Within PBEsol, Sn replacing Sb in Ga₃Au₄La₂Sb [P4̄m2, #115] (1/4 substitution) is found to have a density of states within about 0.4 eV of the Fermi energy of 0.498 states/eV per atom.
Within SOGGA, a neutral O interstitial in Al₅CoFe₄ [P4/mmm, #123] (40-atom supercell, referenced to the pure elements) (remark: doubtful: it includes the strain energy of another functional's geometry) is found to have a formation energy E_f of -0.72 eV.
Within HSE06, InSc₂N₃ [P4/nmm, #129] is found to have a volume per atom of 11.8 Å3/atom.
Ga₁₁ZnTi₄ [P4mm, #99] was studied in PBEsol, where its elastic constant C33 equals 204.2 GPa, its elastic constant C44 equals 67.13 GPa and its Poisson's ratio νH in the Hill approximation equals 0.229.
Within PBEsol, a neutral Ga-on-Ag antisite defect in Al₆Ga₃Ag₂ [R3̄m, #166] (44-atom host supercell) is found to have a density of states within about 0.4 eV of the Fermi energy of 0.335 states/eV per atom.
Ge replacing Mn in orthorhombic Al₆Mn (1/6 substitution) was studied in HSE06, where its density of states within about 0.4 eV of the Fermi energy equals 0.272 states/eV per atom.
Within HSEsol, HgAl₅Nb₆Hf₃ [Cmmm, #65] (close dopant pair) (remark: doubtful: it includes the strain energy of another functional's geometry) is found to have a pairwise interaction energy ΔE_int (positive = repulsive) of -0.021 eV.
Ga replacing Si in Ir₂Si [Pnma, #62] (1/8 substitution) was studied in r2SCAN+SOC (remark: doubtful: it includes the strain energy of another functional's geometry), where its energy of substitution equals 0.76 eV.
Within PBEsol+DMFT, the (001) surface of Pd₂Pt₃Fe₄ [C2/m, #12] (film thickness 15.3 Å) is found to have a largest screened d-shell local moment in the paramagnetic phase of 3.006 μ_B and a max. d-shell μ_inst of 3.115 μ_B.
The (0001) surface of Co₃Ta [P6₃/mmc, #194] (film thickness 6.2 Å) was studied in HSE03, where its work function Φ equals 4.77 eV.
The (101̄0) surface of Bi₂In₆Co [P6̄2m, #189] (film thickness 20.7 Å) was studied in vdW-DF3-opt1 (remark: doubtful), where its density of states within about 0.2 eV of the Fermi energy equals 0.544 states/eV per atom.
Al substituting for Si (next to 2 Ag and 1 Si) in Y3Ag2Si4 [C2/m] (1 in 12) was studied in PBEsol, where its density of states within about 0.4 eV of the Fermi energy equals 0.409 states/eV per atom.
RhAuO₂ [P6₃/mmc, #194] was studied in PBEsol (remark: without LO-TO splitting), where its highest Γ-point phonon frequency equals 634 cm^-1.
Within LDA, In4AlGa7P6As6 [P1] (remark: doubtful: it includes the strain energy of another functional's geometry) is found to have a formation enthalpy of -0.28 eV/atom.
Within r2SCAN, Ni₂RuWSi₅ [C2, #5] is found to have a volume per atom of 14.2 Å3/atom.
A neutral Ga-on-As antisite defect (site 1 of 6) in GaIn₆PAs₆ [R3m, #160] (42-atom supercell, referenced to the pure elements) was studied in MACE-MPA-0 (machine-learned potential), where its formation energy E_f equals 1.08 eV.
Pd₃TiCa₂Sb₄ [P4̄m2, #115] was studied in PBEsol+DMFT, where its largest screened d-shell local moment in the paramagnetic phase equals 0.424 μ_B and its max. d-shell μ_inst equals 1.678 μ_B.
The (100) surface of AlZnFe₂ [I4̄m2, #119] (film thickness 3.6 Å) was studied in r2SCAN+rVV10, where its work function Φ equals 4.02 eV.
Within PBEsol, Ag₁₆La₄Ca₄Si₁₅Ge [I4mm, #107] is found to have a density of states within about 0.4 eV of the Fermi energy of 0.277 states/eV per atom.
NbVCrCo [I4/mmm] was studied in PBEsol+DMFT, where its largest screened d-shell local moment in the paramagnetic phase equals 0.518 μ_B, its max. d-shell μ_inst equals 1.918 μ_B and its effective mass enhancement equals 1.552.
Within LDA, Ba replacing Sr in AgPd₄Sr [F4̄3m, #216] (1/4 substitution) is found to have a density of states within about 0.4 eV of the Fermi energy of 0.641 states/eV per atom.
A neutral Mo vacancy defect (next to 2 Co, 10 Mo and 2 Ti) in CoMo₆Ti [C2/m, #12] (24-atom supercell, referenced to the pure elements) was studied in SevenNet-l3i5 (machine-learned potential), where its formation energy E_f equals 2.35 eV.
Within LDA, Rb₂K₄SbBi [P6̄m2, #187] is found to have a GH of 6.07 GPa, a VRH-averaged elastic modulus E of 15.97 GPa, an elastic constant C11 of 26.00 GPa, an elastic constant C12 of 15.09 GPa and an elastic constant C13 of 3.55 GPa.
Pd₂SrGe₂ [I4/mmm, #139] was studied in PBEsol, where its formation enthalpy equals -0.74 eV/atom.
The (010) surface of IrMgP [P2₁/c, #14] (film thickness 5.2 Å) was studied in v2-sregTM, where its work function Φ equals 4.54 eV.
MoAl12 [Im-3] was studied in PBEsol (remark: doubtful), where its density of states within about 0.4 eV of the Fermi energy equals 0.320 states/eV per atom.
Pt₅Ir₄ [I4/mmm, #139] was studied in r2SCAN, where its a-axis length equals 8.286 angstrom and its cell length c equals 3.889 angstrom.
The (110) surface of RhYGe [Pnma, #62] (film thickness 9.1 Å) was studied in HISS, where its computed band gap Eg equals 0.00 eV.
A neutral native C interstitial in TiNb₃Hf₃C₇ [Cm, #8] (42-atom supercell, referenced to the pure elements) was studied in r2SCAN, where its formation energy E_f equals 3.33 eV.
Within r2SCAN+rVV10, P replacing Ge (site 2 of 5) in Ge₇C [Pmm2, #25] (14.3% P substitution) is found to have a density of states within about 0.4 eV of the Fermi energy of 0.191 states/eV per atom.
The (101̄0) surface of AlPd₂Sr [P6₃/mmc, #194] (film thickness 3.8 Å) was studied in PET-OMAD-S (machine-learned potential), where its surface formation energy equals 1.31 J/m².
Within HSE06, the (001) surface of PtNbSi [Pnma, #62] (film thickness 14.7 Å) is found to have a work function Φ of 4.58 eV.